Simulation summary

Formula  Symmetry  Case  Functional  Remark  Result
Te  #221  -  SCAN  doubtful: it includes the strain energy of another functional's geometry  energy relative to the P3121 structure 25.00 meV/atom
GeSi3O8  C2/m  -2.4% biaxial strain in the (001) plane  HSE06@PBE  -  theoretical band gap 6.48 eV